{"formula": "anatase (TiO2)", "case": "nitrogen–fluorine defect pair (NO–FO), charge +1, spin 1/2, about Cs symmetry, nucleus: Ti with 4 O at 1.81 to 1.98 Å, 1 N at 2.05 Å and 1 F at 2.12 Å, 2.05 Å from the atom with the most spin", "xc": "PBEsol on HSE06 geometries", "remark": "this charge is never the stable one", "isotropic hyperfine parameter a for ⁴⁷Ti [MHz]": 4.08, "axial component of the ⁴⁷Ti hyperfine tensor, (A∥ − a_iso)/2 [MHz]": 0.56, "⁴⁷Ti QCC [MHz]": 28.7, "Voronoi spin population of the atom [electrons]": 0.015}
{"formula": "rhombohedral YOF", "case": "silver atom occupying an yttrium lattice site (AgY)", "xc": "r2SCAN with HSE06 band edges", "remark": "the carriers may be the host's own; a charge may not be stable; a further charge may be stable", "maximum stable charge state [e]": 2}
{"formula": "amorphous GeO2", "case": "one H2O molecule, at one cell's bottleneck, centred 2.01 Å from the nearest atom of the undisturbed glass, closest contact H to O 1.93 Å", "xc": "PBE0-D3(BJ) on r2SCAN+rVV10 geometries", "remark": "not checked against measurements; a learned potential made the glass; one of the path's saddles is unconfirmed, so the barrier may be too low; a lower path may be missing", "E_a for permeation (highest transition state on the easiest route through the glass vs. the free gas) [eV]": 0.04, "energy barrier for diffusion along the easiest path through the glass (highest point minus lowest-energy site) [eV]": 1.18}
{"formula": "SiO2(101) (α-cristobalite, 4.9 single silanols/nm²)", "case": "band of the O-H stretch of hydrogen-bonded OH bonded to Si (one mode per cell) at the reacting site after the step Zn-O-H* + Hf(NMe2)4 → Zn-O-Hf(NMe2)3* + HNMe2 (earlier: ZnMe2 binds at O-H and loses Me as CH4, then H2O replaces the grafted group's Me with OH, releasing CH4), computational cell 1.6 nm² in area", "xc": "PBEsol", "remark": "such values missed their lab check in r2SCAN+rVV10; the product may have lower forms", "ν̃_harm [cm⁻¹]": 2504}
{"formula": "CH3NH2 adsorbed on Al-terminated NiAl(100)", "xc": "r2SCAN+rVV10//rev-vdW-DF2", "remark": "the same calculation in rev-vdW-DF2 missed its lab check", "adsorbate binding energy (negative = attractive) [eV]": -1.60, "formation energy E_f with respect to gaseous CH4, NH3 and H2 [eV]": -0.45}
{"formula": "a-Hf2Si2O5N2", "case": "reaction Si-O + HBr → Si-Br + H-O of one molecule with one Si-O bond, lowest obtained in a survey of bonds of the same type", "xc": "r2SCAN on r2SCAN+rVV10 geometries", "remark": "the same calculation in r2SCAN+rVV10 missed its lab check on reaction energies; a learned potential made the glass; the search is unsure in glasses with a metal; the attacked bond doesn't fully break", "energy change on reaction, starting from the free gas and the gas-free glass (negative when favoured) [eV]": 0.44}
{"formula": "amorphous In-Ga-Zn oxide (In:Ga:Zn = 10:1:1)", "case": "Ga atom (with a share of the trapped electrons; neighbours O at 1.82, 1.85 and 1.88 Å; nearest metal In at 2.69 Å; 4.02 Å from the defect) at interstitial H (charge -1; as a hydroxyl; nearest metals In at 2.6 Å, In at 2.6 Å, In at 2.8 Å, In at 2.9 Å and Zn at 2.9 Å)", "xc": "HSE06 ΔSCF on r2SCAN geometries", "remark": "not checked against measurements; a learned potential made the glass; metals trap two of the electrons, and in HSE06 such forms are almost never as stable as charge +1; includes a lasting rearrangement of the glass; without the cell's charged background, about 0.2 eV higher per unit of positive charge", "Ga 2p core-level binding energy shift relative to the Ga average in the defect-free film [eV]": -0.37}
{"formula": "m-ZrO2", "case": "arsenic atom occupying an oxygen lattice site (AsO), at the O site with 4 Zr neighbors (average distance 2.21 Å), spin moment 0 μB in the +3 charge state and 1 μB in the +2 charge state, with the +2 charge state in a metastable structure", "xc": "DD-r2SCAN", "remark": "it has rearranged away from the named sites; one charge is never the lowest (negative U)", "(3+/2+) charge transition level above the VBM [eV]": 4.82, "(3+/2+) charge transition level below the CBM [eV]": 1.19}
{"formula": "TiN(001)/a-ZrO2/TiN(001) MIM structure with 5.2 added oxygen atoms per nm²", "case": "N atom (bonded to 1 N at 1.41 Å and 4 Ti at 2.02 to 2.26 Å; 2.7 Å from the defect's centre; in the electrode's outer plane) at interstitial O (2.3 Å into the electrode from the electrode's outer plane) in a stack", "xc": "PBEsol ΔSCF on r2SCAN geometries", "remark": "atoms' shifts narrowly missed their lab check; one small model of the interface; includes a wider rearrangement of the stack; atoms move off their sites", "Fermi-level-referenced N 1s binding energy (calibrated with one measured line) [eV]": 398.16, "N 1s core-level shift relative to the mean binding energy inside the defect-free electrode [eV]": 0.67, "N 1s ΔBE (initial-state part, ref. mean BE inside the electrode without the defect) [eV]": 0.47, "screening contribution to the N 1s binding-energy shift, referenced to the average inside the electrode of the defect-free stack [eV]": 0.20}
{"formula": "(10-10) surface of AlN with one NH2 group bonded to each outermost aluminum and one hydrogen atom to each outermost nitrogen", "case": "band of the antisymmetric N-H stretch of hydrogen-bonded NH2 bonded to Al (2 modes per cell) at the reacting site after the step N-H* + N-Hf(NH2)3* → (N)2Hf(NH2)2* + NH3 (earlier: HfCl4 binds at N-H and loses Cl as HCl, then NH3 replaces the grafted group's Cl with NH2, releasing HCl (three times)), computational cell 0.9 nm² in area", "xc": "r2SCAN+rVV10", "remark": "the product may have lower forms", "intensity-weighted average harmonic wavenumber [cm⁻¹]": 3559, "harmonic wavenumber ν̃ of the deuterated analogue (D instead of H) [cm⁻¹]": 2619}
{"formula": "clean platinum (111) surface", "case": "reaction Me* + H* → CH4 (ligand's removal by adsorbed hydrogen; following CH4 → Me* + H*), slab model with a 1.07 nm² lateral cell", "xc": "RPBE//r2SCAN+rVV10", "remark": "not checked against measurements; its electronic state is in doubt", "energy of reaction to the separated products [eV]": -0.34, "reaction energy ΔE before by-product desorption, products adsorbed [eV]": -0.19, "energy required to desorb the gaseous product [eV]": -0.15}
{"formula": "Al3Ti", "sg": "I4/mmm", "case": "self-supporting film (orientation (101), thickness 2.88 nm), D0₂₂ structure, 33 atomic layers, Al-terminated on both faces with the cut 0.87 Å above the next Al layer, 300 K, current along [010], projected on atomic spheres", "xc": "r2SCAN", "proportion of the total ballistic conductance G_bal in atomic plane 1 from the top (a plane of aluminum) [%]": 1.2, "proportion of the total ballistic conductance G_bal in atomic plane 2 from the top (a plane of aluminum) [%]": 0.5, "proportion of the total ballistic conductance G_bal in atomic plane 3 from the top (a plane of titanium) [%]": 11.4, "proportion of the total ballistic conductance G_bal in atomic plane 4 from the top (a plane of aluminum) [%]": 0.6, "proportion of the total ballistic conductance G_bal in atomic plane 5 from the top (a plane of aluminum) [%]": 0.5, "proportion of the total ballistic conductance G_bal in atomic plane 6 from the top (a plane of aluminum) [%]": 0.4}
{"formula": "the reaction CH3CH(CH3)CH3* → CH3CH(CH2)CH3* + H* on Al-terminated D023-ZrAl3(110)", "xc": "optB88-vdW//rev-vdW-DF2", "remark": "the same calculation in rev-vdW-DF2 missed its lab check", "E_TS − E_IS, with the adsorbed reactant as initial state [eV]": 1.46, "transition-state energy relative to the gas-phase reactant [eV]": 1.03}
{"formula": "ZnS", "sg": "F-43m", "case": "Be_Zn at the (111) intrinsic stacking fault, charge state 0", "xc": "r2SCAN", "beryllium Bader net charge at the nearest site to the fault plane [e]": 1.68, "d_NN(Be), site closest to fault plane [Å]": 2.163, "Bader charge of Be far from the fault [e]": 1.68, "d_NN(Be) far from the fault [Å]": 2.161, "relaxation volume at a bulk-like site far from the fault plane [Å³]": -11.5}
{"formula": "Si dangling bond back-bonded to one Ge, one O and one Si near the interface of HfO2/SiO2 on Si0.5Ge0.5(001) pseudomorphically strained to Si", "case": "0.7 Å into the Si0.5Ge0.5 from interface 1, the upper (001) face of Si0.5Ge0.5 against SiO2, total charge 0, reaction: Si-H → H in one of that atom's back bonds", "xc": "r2SCAN + transition-state theory with a kT/h prefactor", "remark": "one path at one site in one model; the same calculation in HSE06 missed its lab check", "log10 of the ZPE-corrected forward rate constant in s⁻¹ at 125 °C": -13.3, "log10 of the ZPE-corrected forward rate constant in s⁻¹ at 400 °C": -2.3}
{"formula": "hexagonal La2O3", "sg": "P-3m1", "case": "Zr on La's site next to interstitial O, charge 0, spin 1/2, about Cs symmetry, nucleus: Zr with 5 O at 2.01 to 2.13 Å, part of the defect, 3.33 Å from the atom with the most spin", "xc": "r2SCAN on HSE06 geometries", "remark": "this charge is never the stable one; the isotropic part lacks core polarization; in a test radical the isotropic part was over 25% off the all-electron value", "axial hyperfine parameter b of ⁹¹Zr (defined by A∥ = a + 2b) [MHz]": -2.33}
{"formula": "c-In2O3", "case": "vacancy–molybdenum defect pair (VIn–MoIn), charge 0, on the In site with 6 O at 2.18 Å and the In site with 6 O at 2.13 to 2.23 Å, atom: In with 6 O at 2.09 to 2.62 Å, 3.4 Å from the defect", "xc": "PBEsol ΔSCF on r2SCAN geometries", "remark": "such values missed their lab check, which had only other elements", "In 3d BE shift referenced to the same crystallographic site in the pristine host [eV]": 0.03, "In 3d core-level binding energy shift relative to the average over In sites in the perfect crystal [eV]": 0.04}
{"formula": "amorphous InGaZnO4 (cooled at 3 K/ps)", "case": "O atom (neighbours Ga at 1.93 Å (which has 4 O), In at 2.11 Å (5 O), In at 2.20 Å (5 O)), defect-free, quenched sample 6, 1 eV broadening, energy scale calibrated to ZnO's measured peak", "xc": "LAK with a full core hole on r2SCAN geometries", "remark": "such values missed their lab check; a learned potential made the glass", "O K-edge XAS peak position (5th of 5 peaks) [eV]": 546.4}
{"formula": "cleavage of iodine from surface-bound MoO2I, with MoO2 and I both staying adsorbed, on Mo5Si3(110) terminated by silicon", "xc": "r2SCAN+rVV10//rev-vdW-DF2", "remark": "the same calculation in rev-vdW-DF2 missed its lab check; an earlier saddle may be higher; no saddle, and the path may rise further", "proposed-path barrier height above the adsorbed initial state [eV]": 0.37}
{"formula": "clean α-Al2O3(0001) surface", "case": "band of the antisymmetric Si-C stretch of CH3 bonded to Si (mixed with the rock of CH3 bonded to Si; skeletal bend at Si bonded to two C, N and O; the higher in wavenumber of 2 such; one mode per cell) at the reacting site after the step SiMe2(NMe2)2 → SiMe2(NMe2)* + NMe2*, computational cell 1.4 nm² in area", "xc": "rev-vdW-DF2", "remark": "other bonds also changed, which the equation doesn't show; the product may have lower forms", "average length of the bonds undergoing the stretching vibration [Å]": 1.851}
{"formula": "amorphous In-Ga-Zn oxide (In:Ga:Zn = 1:3:6)", "case": "O atom (of a hydroxyl; neighbours Zn at 1.94 Å (which has 5 O), In at 2.19 Å (4 O), Ga at 2.32 Å (5 O); H at 0.988 Å; 0.99 Å from the defect) at interstitial H (charge -1; as a hydroxyl; nearest metals Zn at 2.4 Å, Zn at 2.4 Å, Ga at 2.6 Å, In at 2.7 Å and Ga at 3.0 Å)", "xc": "r2SCAN", "remark": "such values missed their lab check; a learned potential made the glass; metals trap two of the electrons, and in HSE06 such forms are almost never as stable as charge +1; includes a lasting rearrangement of the glass", "¹⁷O quadrupolar coupling constant C_Q [MHz]": -4.98, "η_Q": 0.16}
{"formula": "H2 adsorbed on Al/Sc-terminated Al3Sc(111) precovered with 8.6 CH3 per nm²", "case": "1.16 nm² cell", "xc": "optB88-vdW//rev-vdW-DF2", "remark": "the same calculation in rev-vdW-DF2 missed its lab check on clean surfaces; it binds differently on the clean surface", "adsorption energy relative to that on the clean surface (positive = destabilized) [eV]": 0.18}
{"formula": "Ti2CN", "sg": "I41/amd", "case": "Ga on N's site, an ordered alloy", "xc": "optB86b-vdW on r2SCAN geometries", "remark": "not checked against measurements", "solution energy of Ga relative to bulk Ga and N2 [eV]": 6.59}
{"formula": "surface reaction Rh(CH2CHCH2)(CO)2(ads) + O(ads) → Rh(CH2CHCH)(CO)2(ads) + OH(ads) on Rh(211) bearing 7.5 preadsorbed O per nm²", "case": "slab area 1.07 × 10⁻¹⁴ cm² per cell", "xc": "rev-vdW-DF2", "remark": "this method missed its lab check on clean surfaces' barriers; the layer rearranges into a higher form than its reference, and a lower one may exist", "activation energy relative to the separately adsorbed reactants [eV]": 1.07}
{"formula": "monoclinic HfO2", "sg": "P21/c", "case": "Al on Hf's site next to W on Hf's site, charge 0, spin 1/2, about C1 symmetry, nucleus: Hf with 7 O at 2.02 to 2.24 Å, 3.38 Å from the atom with the most spin", "xc": "DD-PBE0 on HSE06 geometries", "Voronoi spin population of the atom [electrons]": 0.006}
{"formula": "SiCl2OCH3 on the Si-terminated ZrSi2(021) surface (axes c < a < b)", "xc": "optB88-vdW//rev-vdW-DF2", "remark": "the same calculation in rev-vdW-DF2 missed its lab check", "formation energy with respect to gaseous CH4, H2O, SiH4, HCl and H2 [eV]": -3.02}
{"formula": "4H-SiC", "sg": "P63mc", "case": "S on C's site next to vanadium (V, which isn't a vacancy) on Si's site, in its lowest form at each charge", "xc": "r2SCAN", "remark": "not checked against measurements", "min eig(P_ij), elastic dipole tensor, q = +2, E_F − E_VBM = 0 (positive for expansion) [eV]": 0.9, "second-largest principal value of the elastic dipole tensor P_ij at q = +2 with the Fermi level at the valence band edge (positive sign for expansion) [eV]": 24.4, "largest eigenvalue of the defect force-dipole tensor at charge +2, with the Fermi level at the valence band edge (positive when the defect expands the lattice) [eV]": 24.8}
{"formula": "diamond cubic Si", "sg": "Fd-3m", "case": "Ga on Si's site next to Se on Si's site, charge 0, spin 1/2, about C3v symmetry, nucleus: Si with 4 Si at 2.36 Å, 5.84 Å from the atom with the most spin, mean of 3 alike", "xc": "HSE06", "remark": "probably depends on the cell's size", "Voronoi spin population of the atom [electrons]": 0.004, "s-orbital spin population in the atom's PAW sphere [electrons]": 0.002, "integrated p spin density inside the atomic PAW sphere [electrons]": 0.001}
{"formula": "NH2/NH-terminated β-Si3N4(0001) (6.0 and 6.0 nm⁻², respectively)", "case": "reaction N-H* + Ti(OEt)4 → N-Ti(OEt)3* + EtOH (first ligand exchange), simulation box cross-sectional area: 1.50 nm2", "xc": "transition-state theory on HSE06-D3(BJ)//r2SCAN+rVV10", "remark": "r2SCAN+rVV10 missed its lab check on barriers; the products lie above the transition state", "log10 k for the surface reaction of the adsorbed reactant (k in s⁻¹, 100 °C)": 5.0, "log10 k for the surface reaction of the adsorbed reactant (k in s⁻¹, 200 °C)": 6.7, "log10 k for the surface reaction of the adsorbed reactant (k in s⁻¹, 300 °C)": 7.8, "log10 k for the surface reaction of the adsorbed reactant (k in s⁻¹, 400 °C)": 8.5}
{"formula": "polar orthorhombic (Pca21) Hf0.75Zr0.25O2 with Ti on 3.12% of the cation sites", "case": "stress-free, one quasi-random Hf23Zr8TiO64 cell, uniform polarization reversal through the tetragonal structure", "xc": "r2SCAN+rVV10", "average anion displacement during polarization switching, measured against the cations [Å]": 0.569, "effective charge per anion over the polarisation reversal path [e]": -1.95}
{"formula": "GaAs", "case": "niobium atom occupying a gallium lattice site (NbGa), most stable geometry for each charge state", "xc": "HSE06", "(+/0) charge transition level above the VBM [eV]": 0.27, "dε(+1/0)/dP, referenced to the VBM [meV/GPa]": -5, "d(E_C − E_T)/dp, +1/0 level [meV/GPa]": 122}
{"formula": "interstitial O near the interface of amorphous SiO2 on amorphous InGaZnO4", "case": "4.7 Å into the amorphous InGaZnO4 from interface 1, bonded to 1 Ga + 1 In + 1 O at charge +2, bonded to 2 Ga + 2 In at charge -2", "xc": "HSE06", "remark": "one site in one model; the defect moves or rebonds away from this site; its depth differs with its charge; this method missed its lab check; includes rebonding", "mass-weighted distortion ΔQ (+2/0) [amu^½ Å]": 20.7}